Calculated properties

Compound & Case & Functional & Remark & Result \\
\hline
reaction [Mn(H2O)6]²⁺ + C3H3N2⁻ ⇌ [Mn(C3H4N2)(OH)(H2O)4]⁺ + H2O in aqueous solution & ligand, in any protonation state: imidazole & PBE0-D3(BJ)/SMD//B3LYP-D4 with no outer waters & the same calculation in ωB97M-V/SMD missed its lab check; the method's mean absolute error on like measurements is 8.8 log units & log10 of the binding constant at 25 °C 9.4 \\
the aqueous equilibrium [Zn(H2O)6]²⁺ + SO3²⁻ ⇌ [Zn(SO3)(H2O)5] + H2O & ligand, in any protonation state: sulfite & r2SCAN-D4/SMD//B3LYP-D4 with no outer waters & the same calculation in ωB97M-V/SMD missed its lab check; the method's mean absolute error on like measurements is 8.8 log units & log10 of the binding constant at 25 °C 16.8 \\
ligand substitution [In(H2O)6]³⁺ + SO3²⁻ → [In(SO3)(H2O)5]⁺ + H2O in water & ligand, in any protonation state: sulfite & ωB97M-V/SMD//B3LYP-D4 with 12 explicit outer waters & this method missed its lab check; the method's mean absolute error on like measurements is 1.8 log units & log10 of the binding constant at 25 °C 8.7; standard Gibbs energy of reaction at 25 °C -49.8 kJ/mol \\
reaction [In(H3SiO4)(H2O)5]²⁺ + H3SiO4⁻ ⇌ [In(H3SiO4)2(H2O)4]⁺ + H2O in aqueous solution & ligand, in any protonation state: silicate & ωB97M-V/C-PCM//B3LYP-D4 with no outer waters & the same calculation in ωB97M-V/SMD missed its lab check & log10 of the binding constant at 25 °C 22.9 \\
the aqueous equilibrium [Bi(H2O)8]³⁺ + HO2⁻ ⇌ [Bi(H2O2)(OH)(H2O)4]²⁺ + 3 H2O & ligand, in any protonation state: peroxide & ωB97M-V/C-PCM//B3LYP-D4 with no outer waters & the same calculation in ωB97M-V/SMD missed its lab check & log10 of the binding constant at 25 °C 23.7 \\
coordination of the CH2N5⁻ anion to [Co(CH2N5)(H2O)5]⁺ in water to yield neutral [Co(CH2N5)2(H2O)4] and release one H2O & ligand, in any protonation state: 5-aminotetrazolate & r2SCAN-D4/SMD//B3LYP-D4 with 12 explicit outer waters & the same calculation in ωB97M-V/SMD missed its lab check; the method's mean absolute error on like measurements is 1.9 log units & log10 of the binding constant at 25 °C -0.4 \\
reaction [MnF2(H2O)4]⁺ + F⁻ ⇌ [MnF3(H2O)3] + H2O in aqueous solution & - & ωB97M-V/SMD//B3LYP-D4 with 12 explicit outer waters & this method missed its lab check; the method's mean absolute error on like measurements is 1.8 log units & log10 of the binding constant at 25 °C 2.3; standard Gibbs energy of reaction at 25 °C -13.2 kJ/mol \\
reaction [In(C2H3N3)(H2O)5]³⁺ + C2H3N3 ⇌ [In(C2H3N3)2(H2O)4]³⁺ + H2O in aqueous solution & ligand, in any protonation state: 1,2,4-triazole & ωB97M-V/SMD//B3LYP-D4 with 12 explicit outer waters & this method missed its lab check; the method's mean absolute error on like measurements is 1.8 log units; a structure keeps a stray imaginary mode & log10 of the binding constant at 25 °C 1.2; standard Gibbs energy of reaction at 25 °C -6.9 kJ/mol \\
the aqueous equilibrium [Ga(H2O)6]³⁺ + C2H2N3⁻ ⇌ [Ga(C2H3N3)(OH)(H2O)4]²⁺ + H2O & ligand, in any protonation state: 1,2,4-triazole & ωB97M-V/SMD//B3LYP-D4 with no outer waters & this method missed its lab check; the method's mean absolute error on like measurements is 8.1 log units & log10 of the binding constant at 25 °C 19.6; standard Gibbs energy of reaction at 25 °C -111.9 kJ/mol \\
solution-phase equilibrium C5H7NO4²⁻ + [Cu(H2O)6]²⁺ ⇌ [Cu(C5H7NO4)(H2O)3]⁰ + 3 H2O (solvent: water) & ligand, in any protonation state: L-glutamate & LC-ωPBE-D3(BJ)/SMD//B3LYP-D4 with no outer waters & the same calculation in ωB97M-V/SMD missed its lab check; the method's mean absolute error on like measurements is 8.8 log units & log10 of the binding constant at 25 °C 26.3 \\
binding of C6H4O2²⁻ to [Ru(C6H4O2)(H2O)4]⁺ in water to give [Ru(C6H4O2)2(H2O)2]⁻ and 2 H2O & ligand, in any protonation state: catecholate & PBE0-D3(BJ)/SMD//B3LYP-D4 with no outer waters & the same calculation in ωB97M-V/SMD missed its lab check; the method's mean absolute error on like measurements is 8.8 log units & log10 of the binding constant at 25 °C 32.8 \\
reaction [In(H2O)6]³⁺ + C2H3N ⇌ [In(C2H3N)(H2O)5]³⁺ + H2O in aqueous solution & ligand, in any protonation state: acetonitrile & LC-ωPBE-D3(BJ)/SMD//B3LYP-D4 with no outer waters & the same calculation in ωB97M-V/SMD missed its lab check; the method's mean absolute error on like measurements is 8.8 log units & log10 of the binding constant at 25 °C -0.6 \\
the aqueous equilibrium [Fe(H2O)6]³⁺ + C4H4O4²⁻ ⇌ [Fe(C4H5O4)(OH)(H2O)4]⁺ + H2O & ligand, in any protonation state: succinate & PBE0-D3(BJ)/SMD//B3LYP-D4 with 12 explicit outer waters & the same calculation in ωB97M-V/SMD missed its lab check; the method's mean absolute error on like measurements is 2.2 log units & log10 of the binding constant at 25 °C 6.5 \\
aqueous-phase reaction [Cu(NH3)2(H2O)4]²⁺ + NH3 → [Cu(NH3)3(H2O)2]²⁺ + 2 H2O & - & r2SCAN-D4/SMD//B3LYP-D4 with no outer waters & the same calculation in ωB97M-V/SMD missed its lab check; the method's mean absolute error on like measurements is 8.8 log units & log10 of the binding constant at 25 °C 6.2 \\
reaction [Ru(NH3)3(H2O)3]³⁺ + NH3 ⇌ [Ru(NH3)4(H2O)2]³⁺ + H2O in aqueous solution & - & ωB97M-V/SMD//B3LYP-D4 with no outer waters & this method missed its lab check; the method's mean absolute error on like measurements is 8.1 log units & log10 of the binding constant at 25 °C 9.7; standard Gibbs energy of reaction at 25 °C -55.2 kJ/mol \\
reaction of [Co(H2O)6]²⁺ with C5H5N in water to give [Co(C5H5N)(H2O)5]²⁺ and H2O & ligand, in any protonation state: pyridine & r2SCAN-D4/SMD//B3LYP-D4 with 12 explicit outer waters & the same calculation in ωB97M-V/SMD missed its lab check; the method's mean absolute error on like measurements is 1.9 log units & log10 of the binding constant at 25 °C 5.1 \\
reaction [Fe(H2O)6]³⁺ + C2H4N4 ⇌ [Fe(C2H5N4)(OH)(H2O)4]³⁺ + H2O in aqueous solution & ligand, in any protonation state: 3-amino-1,2,4-triazole & ωB97M-V/SMD//B3LYP-D4 with 12 explicit outer waters & this method missed its lab check; the method's mean absolute error on like measurements is 1.8 log units & log10 of the binding constant at 25 °C 1.0; standard Gibbs energy of reaction at 25 °C -5.8 kJ/mol \\
conversion of [TeCl4(H2O)2] to [TeCl5]⁻ in water by uptake of one Cl⁻ ion and loss of 2 H2O & - & ωB97M-V/SMD//B3LYP-D4 with 12 explicit outer waters plus a DLPNO-CCSD(T) correction found without them & the same calculation in ωB97M-V/SMD missed its lab check; the method's mean absolute error on like measurements is 2.3 log units & log10 of the binding constant at 25 °C 4.0 \\
binding of F⁻ to [CeF2(H2O)6]²⁺ in aqueous solution to form [CeF3(H2O)5]⁺ and H2O & - & r2SCAN-D4/SMD//B3LYP-D4 with 12 explicit outer waters & the same calculation in ωB97M-V/SMD missed its lab check; the method's mean absolute error on like measurements is 1.9 log units & log10 of the binding constant at 25 °C 7.3 \\
formation of [Au(NO3)(H2O)3]²⁺ from [Au(H2O)4]³⁺ and NO3⁻ in aqueous solution with release of H2O & ligand, in any protonation state: nitrate & PBE0-D3(BJ)/SMD//B3LYP-D4 with 12 explicit outer waters & the same calculation in ωB97M-V/SMD missed its lab check; the method's mean absolute error on like measurements is 2.2 log units & log10 of the binding constant at 25 °C 2.3 \\
[In(H2O)6]³⁺(aq) + C2H4NO2⁻(aq) ⇌ [In(C2H4NO2)(H2O)4]²⁺(aq) + 2 H2O & ligand, in any protonation state: glycinate & ωB97M-V/SMD//B3LYP-D4 with no outer waters & this method missed its lab check; the method's mean absolute error on like measurements is 8.1 log units & log10 of the binding constant at 25 °C 19.6; standard Gibbs energy of reaction at 25 °C -112.1 kJ/mol \\
coordination of the NCS⁻ anion to [Cu(H2O)4]⁺ in water to yield neutral [Cu(NCS)(H2O)3] and release one H2O & ligand, in any protonation state: thiocyanate & PBE0-D3(BJ)/SMD//B3LYP-D4 with no outer waters & the same calculation in ωB97M-V/SMD missed its lab check; the method's mean absolute error on like measurements is 8.8 log units & log10 of the binding constant at 25 °C 9.8 \\
the aqueous equilibrium [Ru(H2O)6]³⁺ + C7H4O3²⁻ ⇌ [Ru(C7H4O3)(H2O)4]⁺ + 2 H2O & ligand, in any protonation state: salicylate & PBE0-D3(BJ)/SMD//B3LYP-D4 with 12 explicit outer waters & the same calculation in ωB97M-V/SMD missed its lab check; the method's mean absolute error on like measurements is 2.2 log units & log10 of the binding constant at 25 °C 18.8 \\
the aqueous equilibrium [Cd(H2O)7]²⁺ + C3H3N2⁻ ⇌ [Cd(C3H3N2)(H2O)5]⁺ + 2 H2O & ligand, in any protonation state: pyrazole & r2SCAN-D4/SMD//B3LYP-D4 with no outer waters & the same calculation in ωB97M-V/SMD missed its lab check; the method's mean absolute error on like measurements is 8.8 log units & log10 of the binding constant at 25 °C 13.0 \\
the aqueous equilibrium [Fe(H2O)6]³⁺ + C6H5O7³⁻ ⇌ [Fe(C6H5O7)(H2O)3] + 3 H2O & ligand, in any protonation state: citrate & PBE0-D3(BJ)/SMD//B3LYP-D4 with 12 explicit outer waters & the same calculation in ωB97M-V/SMD missed its lab check; the method's mean absolute error on like measurements is 2.2 log units & log10 of the binding constant at 25 °C 19.7 \\
aqueous equilibrium [In(H2O)6]³⁺ + C2H4O7P2⁴⁻ ⇌ [In(C2H5O7P2)(OH)(H2O)3]⁻ + 2 H2O & ligand, in any protonation state: 1-hydroxyethane-1,1-diphosphonate & ωB97M-V/SMD//B3LYP-D4 with 12 explicit outer waters & this method missed its lab check; the method's mean absolute error on like measurements is 1.8 log units & log10 of the binding constant at 25 °C 19.4; standard Gibbs energy of reaction at 25 °C -111.0 kJ/mol \\
aqueous-phase reaction [Sn(NH3)(H2O)5]²⁺ + NH3 → [Sn(NH3)2(H2O)2]²⁺ + 3 H2O & - & ωB97M-V/SMD//B3LYP-D4 with 12 explicit outer waters & this method missed its lab check; the method's mean absolute error on like measurements is 1.8 log units & log10 of the binding constant at 25 °C 6.3; standard Gibbs energy of reaction at 25 °C -36.1 kJ/mol \\
reaction of [Ni(C2H3N3)(H2O)5]²⁺ with C2H3N3 in water to give [Ni(C2H3N3)2(H2O)4]²⁺ and H2O & ligand, in any protonation state: 1,2,4-triazole & ωB97M-V/SMD//B3LYP-D4 with no outer waters & this method missed its lab check; the method's mean absolute error on like measurements is 8.1 log units & log10 of the binding constant at 25 °C 2.1; standard Gibbs energy of reaction at 25 °C -12.0 kJ/mol \\
displacement of 2 H2O from [Zn(H2O)6]²⁺(aq) by C3H3N2⁻(aq) to form [Zn(C3H4N2)(OH)(H2O)3]⁺(aq) & ligand, in any protonation state: imidazole & r2SCAN-D4/SMD//B3LYP-D4 with 12 explicit outer waters & the same calculation in ωB97M-V/SMD missed its lab check; the method's mean absolute error on like measurements is 1.9 log units & log10 of the binding constant at 25 °C 12.4 \\
binding of C2O4²⁻ to [Ru(C2O4)(H2O)4]⁺ in water to give [Ru(C2O4)2(H2O)2]⁻ and 2 H2O & ligand, in any protonation state: oxalate & ωB97M-V/SMD//B3LYP-D4 with 12 explicit outer waters & this method missed its lab check; the method's mean absolute error on like measurements is 1.8 log units & log10 of the binding constant at 25 °C 6.7; standard Gibbs energy of reaction at 25 °C -38.5 kJ/mol \\
aqueous equilibrium [Ga(H2O)6]³⁺ + C6H5O7³⁻ ⇌ [Ga(C6H5O7)(H2O)3] + 3 H2O & ligand, in any protonation state: citrate & ωB97M-V/SMD//B3LYP-D4 with no outer waters & this method missed its lab check; the method's mean absolute error on like measurements is 8.1 log units & log10 of the binding constant at 25 °C 36.2; standard Gibbs energy of reaction at 25 °C -206.8 kJ/mol \\
the aqueous equilibrium [Ga(H2O)6]³⁺ + C2H6O2 ⇌ [Ga(C2H6O2)(H2O)4]³⁺ + 2 H2O & ligand, in any protonation state: ethylene glycol & r2SCAN-D4/SMD//B3LYP-D4 with 12 explicit outer waters & the same calculation in ωB97M-V/SMD missed its lab check; the method's mean absolute error on like measurements is 1.9 log units & log10 of the binding constant at 25 °C -0.2 \\